a mean-field microkinetic model on r²SCAN+rVV10//rev-vdW-DF2 (worse than guessing on published processes) predicts that thermal ALD of Ni on Ni(111) from Ni(dmap)2, then H2O (doses: 10 Pa for 2 s then 100 Pa for 10 s, with 5 s purges, dmap: 1-dimethylamino-2-propoxide) (remark: this model missed its lab check; the model has no sink for the precursor's carbon, so any that stays limits growth; self-limited growth) has a net areal density of Ni atoms added per cycle at 300 °C of 2.2 atoms/nm² and a net areal density of Ni atoms added per cycle at 400 °C of 3.9 atoms/nm².